Computed values

* Cu (Fm-3m), Al-Al pair (Al on Cu's site), 108-site supercell, 3.58 Å apart, on lattice sites 3.57 Å apart, sharing 4 host neighbours: PBEsol on rescaled r²SCAN geometries (remark: the same calculation in r2SCAN missed its lab check on indium's pairs in Cu and Ag; may not be converged with the k-mesh) binding energy (positive if they attract) 0.009 eV
* one Cr atom on free-standing graphene with a single C vacancy, at 6% biaxial tension: HSE06+rVV10 on r²SCAN+rVV10 geometries (remark: the same calculation in r2SCAN+rVV10 missed its lab check) binding energy (at its deepest site, against the free atom, positive if bound) 6.84 eV, energy relative to the free atom (at the transition state for passing through) -5.82 eV, energy relative to an adatom on the pristine sheet (at its deepest site) -6.12 eV, energy relative to an adatom on the pristine sheet (at the transition state for passing through) -5.10 eV
* one Al atom on free-standing monolayer 1T-PtSe2 with two Se vacancies, one in each face and as close as they can be: RPBE on r²SCAN+rVV10 geometries (remark: the same calculation in r2SCAN+rVV10 missed its lab check) binding energy (at its deepest site, against the free atom, positive if bound) 4.00 eV, energy relative to the free atom (at the transition state for passing through) -3.27 eV, energy relative to an adatom on the pristine sheet (at its deepest site) -2.55 eV, energy relative to an adatom on the pristine sheet (at the transition state for passing through) -1.82 eV
* one Pd atom on a free-standing 1H-MoTe2 sheet with an O impurity on one Te site of the upper surface: rev-vdW-DF2 on r²SCAN+rVV10 geometries (remark: the same calculation in r2SCAN+rVV10 missed its lab check) binding energy (at its deepest site, against the free atom, positive if bound) 2.52 eV, energy relative to the free atom (at the transition state for passing through) -1.10 eV, energy relative to an adatom on the pristine sheet (at its deepest site) 0.01 eV, energy relative to an adatom on the pristine sheet (at the transition state for passing through) 1.43 eV